At the mBEEF level, 1T-HfSe2 (shear strain of +1.2% between the [1-100] and [11-20] directions) shows a calculated energy gap of 0.81 eV. Measurements on unstrained HfSe2 (CdI2 type, P-3m1) find a band gap of 1.13 eV (indirect, optical absorption). According to PBEsol, Al2NP (P-4m2) has a calculated energy gap of 0.00 eV.